First-principles data

HSE06 hybrid DFT run on H interstitial defect in a low-density amorphous InGaZnO4 network (5.24 g cm⁻³), site with 2 In neighbours, averaged over 4 sites (remark: a learned potential made the glass; not checked against measurements; in r2SCAN it would probably ionise first at some sites) finished: minimum one-step diffusion barrier for H hopping between metal neighbors in the -1 charge state = 0.77 eV
r2SCAN+rVV10//rev-vdW-DF2 run on reaction cyclo[C(CH2CH3)CH2CH2CHCH]* → EtCpH* + H* on Al/Co-terminated CoAl(110), EtCpH: 1-ethylcyclopentadiene (remark: the same calculation in rev-vdW-DF2 missed its lab check; the slab's lower magnetic state isn't used) finished: barrier height from the adsorbed reactant to the transition state = 0.34 eV
PBE0-D3(BJ)//ωB97X-D3(BJ) run on gaseous HC3N, name: cyanoacetylene (remark: this method's mean absolute error is over its lab check's limit) finished: adiabatic electron affinity EA_ad = 0.33 eV
r2SCAN meta-GGA run on β-trisilicon tetranitride, P substitutional on Si complexed with O at an interstitial site (P_Si–O_i), charge -1, Cs symmetry, local vibrational mode: the 2nd highest of 2 found about its light atoms, mostly of atoms other than the defect's P and O, in a phonon gap finished: fraction of the mode's kinetic energy on an N atom 1.69 Å from the defect's P (larger fraction of 2 such atoms) = 0.30, fractional contribution to the mode's kinetic energy from the smaller contributor of 2 nitrogen atoms 1.69 Å from the defect's phosphorus = 0.25, fraction of the mode's kinetic energy on one N atom 1.67 Å from the defect P atom = 0.10, fraction of the mode's kinetic energy localized on the defect's P atom = 0.06
ωB97M-V//ωB97X-D3(BJ) run on electron-induced loss of a singly charged chlorine cation from gas-phase MoCl5(AsH3) leaving neutral MoCl4(AsH3) and 2 free electrons (remark: not checked against measurements) finished: 0 K thermochemical threshold energy = 14.60 eV
harmonic transition-state theory on r2SCAN+rVV10//rev-vdW-DF2 run on bond scission in SiClCH3* giving CH3* and SiCl* on C49-TiSi2(021) terminated by Si atoms (lattice constants a < c < b) (remark: the same calculation in rev-vdW-DF2 missed its lab check on barriers) finished: 200 °C forward rate constant, log10(k/s⁻¹) = -0.4, 300 °C forward rate constant, log10(k/s⁻¹) = 1.8, 400 °C forward rate constant, log10(k/s⁻¹) = 3.4, common logarithm of the rate constant of the back reaction in s⁻¹ per site, at 300 °C and unit coverages = -2.4
r2SCAN+rVV10 run on freestanding (-101)-oriented monoclinic ZrO2 (P21/c) thin film with a thickness of 8 cation layers, 1 HF adsorbed on each surface per 35 Å² cell (remark: not checked against measurements) finished: E_surf (mean of both faces, relative to the crystal and free HF at 0 K) = 0.57 J/m², E_form from bulk monoclinic P21/c and free molecular HF at 0 K = 156.1 meV per cation, ΔE_ads per HF vs. the bare slab (exothermic if negative) = -2.404 eV
ωB97M-V//ωB97X-D3(BJ) run on the gas-phase reaction HfCp2Cl2 + C6H5OH → Hf(OC6H5)CpCl2 + CpH, second reactant: a molecular model of a phenolic hydroxyl; surface modeled: an oxidised carbon mask, or a resist finished: Eckart tunneling coefficient of the highest-lying transition state at 100 °C = 3.4, Eckart tunneling coefficient of the highest-lying transition state at 200 °C = 2, Eckart tunneling coefficient of the highest-lying transition state at 300 °C = 1.6, Eckart tunneling coefficient of the highest-lying transition state at 400 °C = 1.4
PBE0-D3(BJ)//ωB97X-D3(BJ) run on gaseous CCl4, name: carbon tetrachloride finished: ionization energy without geometry relaxation = 11.09 eV
transition-state theory on rev-vdW-DF2//r2SCAN+rVV10 run on clean Cu(111) surface, reaction Hf(OtBu)4 → C16H35HfO4* + H* (by C-H scission; Hf(OtBu)4 = tetrakis(tert-butoxo)hafnium) at a full inhibitor layer of butanethiol (bound by BuSH → C4H9S* + ½ H2; 6.1 per nm²), less one molecule per cell,, 1.48 nm² slab cell, gas phase at 10 Pa (remark: not checked against measurements; a surface atom is drawn up, over an unknown barrier; an unconfirmed saddle; with estimated vibrations) finished: Arrhenius activation energy at 250 °C, relative to the adsorbed state = 2.45 eV, log k (base 10, k in s⁻¹) for the surface reaction from the adsorbed state at 250 °C = -12.0, log10(k_−1/s⁻¹) for the reverse step at 250 °C = 6.8, log10 of the reaction probability per impingement at T = 250 °C = -26.9
r2SCAN+rVV10 run on Fe substituting for Al at the 180° domain wall on (21-30) in wurtzite AlN, array of kinks spaced 2.5 cells apart on an IDB*, wall moves as the kinks move, defect of charge 0, wall area 82 Å²/defect (remark: not checked against measurements) finished: barrier to the wall stepping through the defect in the more favourable direction = 0.944 eV, barrier to the wall stepping through the defect in the less favourable direction = 0.946 eV, Ea for domain-wall motion past the defect (overall, easy direction) = 1.105 eV, largest overall uphill energy for the domain wall to get past the defect, harder of the two directions = 1.118 eV, intrinsic domain-wall motion barrier (no defect) for the same wall area = 1.025 eV
r2SCAN+rVV10 run on TiCl4(ads) on freestanding ML-WS2, molecular adsorption, coverage 0.72 nm⁻² finished: E_def(surface) = 0.00 eV, adsorbate contribution to the deformation energy = 0.00 eV, interaction energy of the strained adsorbate and surface in the distortion/interaction analysis = -0.41 eV, ΔEc,nl on adsorption (nonlocal dispersion term) = -0.32 eV, ΔZPE of adsorption = 0.01 eV, highest adsorbate harmonic frequency = 501 1/cm
r2SCAN meta-GGA run on interstitial H near the interface of amorphous HfO2 on amorphous In3GaZn2O8, 6.2 Å into the amorphous HfO2 from interface 2, bonded to 1 O at charge +1, bonded to 3 Hf at charge -1 (remark: one site in one model; a metastable level in HSE06; the H stays a proton, with its electrons on the stack's own atoms; a charge may be bound only by the small cell; the same calculation in HSE06 missed its lab check) finished: thermodynamic charge-state transition energy (0/-1) measured from the valence band top of amorphous In3GaZn2O8 = 1.00 eV
r2SCAN+rVV10 run on polar orthorhombic (Pca21) HfO2, (111) film at -2% biaxial strain, uniform polarization reversal through the tetragonal structure finished: volume per cation at the transition state = 33.00 Å³, computed band gap (at the transition state) = 5.34 eV
r2SCAN + Boltzmann transport with a constant mean free path run on MgAu2Ga in P63/mmc, at the r2SCAN equilibrium geometry (remark: this method missed its lab check; so anisotropic that a polycrystal's value can lie far from the mean) finished: apparent carrier concentration from the magnitude of the mean Hall coefficient at 295 K = 2.03 ×10²² cm⁻³, Hall-effect mobility at 295 K per nm of carrier mean free path = 2.18 cm²/Vs
LAK on r2SCAN geometries run on amorphous ternary oxide containing indium and gallium in a mole ratio of 1 to 2, H atom (of a hydroxyl; nearest O at 0.969 and 2.43 Å; its O has Ga at 2.08 Å (which has 6 O), Ga at 2.09 Å (6 O), In at 2.26 Å (4 O)) at interstitial H (charge -1; as a hydroxyl; nearest metals Ga at 2.3 Å, Ga at 2.5 Å, In at 2.7 Å, Ga at 2.9 Å and In at 3.1 Å) (remark: such values missed their lab check, which had only other elements; a learned potential made the glass; metals trap two of the electrons, and in HSE06 such forms are almost never as stable as charge +1) finished: NQCC C_Q for ²H = 0.293 MHz, EFG asymmetry parameter η = 0.01